At the r²SCAN level, a (0001) slab of AlCuNi in P3m1, #156 (no spin) shows a surface energy of 1.97 J/m². According to r2SCAN+D4, a (01-15) slab of Sb3Se4 in R-3m, #166 has a surface energy of 0.10 J/m². At the r²SCAN level, a (011) slab of Ge2NiPd in Pmc21, #26 (no spin) shows a surface energy of 1.34 J/m². According to r²SCAN, a (121) slab of Ag4Al4Sc3 in Immm, #71 has a surface energy of 1.20 J/m². At the r²SCAN level, a (110) slab of double perovskite Ba2NbO6Sc shows a surface energy of 1.33 J/m². According to r²SCAN, a (102) slab of As3Co2Mn3Rh in Amm2, #38 has a surface energy of 1.13 J/m². According to r²SCAN, a (211) slab of A15 SnZr3 in Pm-3n, #223 has a surface energy of 1.53 J/m². According to r²SCAN, a (010) slab of FLuO3Se in P21/m, #11 has a surface energy of 0.50 J/m². According to r²SCAN, a (111) slab of Cs12Hg11Sb12Se36Zn in Cm, #8 (remark: perhaps lowered by a distortion) has a surface energy of 0.22 J/m². At the r²SCAN level, a (02-1) slab of Fe5O16P4 in P-1, #2 shows a surface energy of 0.65 J/m². According to r²SCAN, a (20-1) slab of Ag2In2S3Te in C2, #5 has a surface energy of 0.35 J/m². At the r²SCAN level, the (01-15) surface of La4Te3S in R-3m shows a surface energy of 0.61 J/m².